DFT results

ωB97M-V/C-PCM//B3LYP-D4 run on the aqueous oxidation of the Si-Si bond of SiF3-SiF3 (a cluster model of silicon) by H2O2, 3 further explicit waters, etchant at 1 mol/L, multistep oxidation (remark: this method missed its lab check; no saddle was found, so a constrained structure stands in for it) finished: TS6 Gibbs energy vs. free reactants (Si-O bond rupture, 25 °C) = 13.9 kJ mol⁻¹